First-principles data

Calculations on B diffusion along the Σ19 (116)[1-10] symmetric tilt grain boundary in bcc W with r2SCAN (remark: this method missed its lab check) yield a migration activation energy Em of the B interstitial along [1-10] of 1.52 eV.